Simulation summary

At the PBEsol level, trigonal AlTaSi in No. 153 shows a density of states within about 0.2 eV of the Fermi level of 0.438 states/eV per atom.